Calculated properties

an O vacancy with added NH near the a-SiO$_2$/a-InGaZnO$_4$ interface (3.3 Å into the amorphous InGaZnO4 from interface 1) was studied in DFT-r2SCAN (remark: one site in one model; the passivant doesn't stay bonded at the defect; this method missed its lab check), where its O–H separation at charge state +4 equals 0.968 Å, its harmonic-approximation O-H stretch wavenumber ν̃ at q = +4 equals 3737 1/cm, its anharmonic ν̃(O–H) stretch, charge state +4 equals 3569 1/cm, its harmonic vibrational frequency of the O-D stretch, charge +4 equals 2721 1/cm and its O-D local vibrational mode (LVM) frequency with anharmonic correction, charge state +4 equals 2631 1/cm.